Computed values

Y4C4IBr3, sheet by DFT (PBE) (remark: doubtful: it includes the strain energy of another functional's geometry) -> energy of formation -1.13 eV/atom
TiNb2MoN4 in P-6m2 by DFT (PBEsol) (remark: doubtful: it includes the strain energy of another functional's geometry) -> energy of formation -1.37 eV/atom
hexagonal Co3Ge2 in No. 187 by DFT-LDA (remark: doubtful: it includes the strain energy of another functional's geometry) -> energy of formation -0.11 eV/atom
Ru2O3 in C2/c by MACE-MPA-0 (machine-learned potential) -> energy of formation -0.89 eV/atom
orthorhombic In3Ga2P2As3 in No. 44 by PBE+D3(BJ) -> energy of formation -0.23 eV/atom
defect chalcopyrite ZnAl2Se4 by DFT-LDA -> energy of formation -0.84 eV/atom
tetragonal Hf2TiNbO8 in No. 119 by MACE-MPA-0 (machine-learned potential) -> energy of formation -3.18 eV/atom
monoclinic ZrAsPS6 in No. 6 by PET-OMAD-S (machine-learned potential) -> energy of formation -0.59 eV/atom
MnZnSe2 in P-3m1 by MACE-MPA-0 (machine-learned potential) -> energy of formation -0.41 eV/atom
vulcanite CuTe, sheet, 1L by r2SCAN+D3(BJ) -> energy of formation 0.04 eV/atom
tetragonal MgZn4O5 in No. 139 by MACE-MPA-0+D3(BJ) (machine-learned potential) -> energy of formation -1.78 eV/atom
InGaAl2P4 in Pm by DFT (PBEsol) -> energy of formation -0.42 eV/atom
orthorhombic Rh2CoNiTi2Al2 in No. 65 by DFT-LDA (remark: doubtful: it includes the strain energy of another functional's geometry) -> energy of formation -0.75 eV/atom
monoclinic WReSe4 in No. 8, sheet, 1L by r2SCAN meta-GGA (remark: doubtful: it includes the strain energy of another functional's geometry) -> energy of formation -0.36 eV/atom
monoclinic Sn3S2Se4 in No. 8 by r2SCAN+D3(BJ) (remark: doubtful: it includes the strain energy of another functional's geometry) -> energy of formation -0.49 eV/atom
VCrBr5Cl, sheet by MS2 (remark: doubtful: it includes the strain energy of another functional's geometry) -> energy of formation -1.19 eV/atom
monoclinic SnGeSi4 in No. 8 by DFT (PBE) (remark: doubtful: it includes the strain energy of another functional's geometry) -> energy of formation 0.17 eV/atom
monoclinic Sn4Se3S5 in No. 8 by PET-OMat-S+D3(BJ) (machine-learned potential) -> energy of formation -0.48 eV/atom
monoclinic Al2InP2As in No. 8 by r2SCAN+D3(BJ) (remark: doubtful: it includes the strain energy of another functional's geometry) -> energy of formation -0.55 eV/atom
tetragonal TiCu2Al in No. 99 by PET-OMAD-S (machine-learned potential) -> energy of formation -0.21 eV/atom
orthorhombic KPbP in No. 74 by r2SCAN+rVV10 (remark: doubtful: it includes the strain energy of another functional's geometry) -> energy of formation -0.14 eV/atom
monoclinic Ni3IrSi4 in No. 6 by DFT (PBEsol) -> energy of formation -0.63 eV/atom
orthorhombic Hf2Ti4SiGeO16 in No. 23 by DFT (PBEsol) -> energy of formation -3.01 eV/atom
HAlO2 in Cmc21, sheet, 1 layer by MACE-MPA-0+D3(BJ) (machine-learned potential) -> energy of formation -2.44 eV/atom
rhombohedral Y2LuScO6 in No. 146 by DFT (PBEsol) -> energy of formation -3.57 eV/atom
orthorhombic RuRhCoAl3 in No. 38 by r2SCAN meta-GGA -> energy of formation -0.83 eV/atom
NbOBrI in C2 by DFT (PBE) (remark: doubtful: it includes the strain energy of another functional's geometry) -> energy of formation -1.53 eV/atom
orthorhombic SnGeSi in No. 44 by PBE+D3 (remark: doubtful: it includes the strain energy of another functional's geometry) -> energy of formation 0.10 eV/atom
NiAgCu2 in P-3m1 by DFT-LDA (remark: doubtful: it includes the strain energy of another functional's geometry) -> energy of formation 0.21 eV/atom
rhombohedral BaAg2Ga in No. 166 by DFT (PBEsol) -> energy of formation -0.24 eV/atom
HfZr7N8 in C2/m by PET-MAD-S 1.6 (machine-learned potential) -> energy of formation -1.97 eV/atom
rhombohedral CdZn4Te5 in No. 160 by DFT-LDA (remark: doubtful: it includes the strain energy of another functional's geometry) -> energy of formation -0.24 eV/atom